Calculations on V2Al in Cmcm (at 3 GPa) with hybrid DFT (HSE06) yield a mean density of states in a window of roughly ±0.2 eV centred on E_F of 0.544 states/eV per atom.
Calculations on kesterite Ag2ZnSiSe4 with PET-MAD-S 1.6 (machine-learned potential) yield a volume of 24.1 Å³/atom.